Calculations on CsRu(PO₄)₂ (space group P3̄) with r²SCAN yield a density of 3.78 g/cm³ and a cohesive energy of 5.04 eV/atom.
Calculations on Ta₅B₂P (space group I4/mcm) with GGA-PBE yield a density of 14.39 g/cm³, an energy above competing phases of -37 meV/atom, a cohesive energy of 7.84 eV/atom and a states at Fermi level of 0.19 per eV per atom.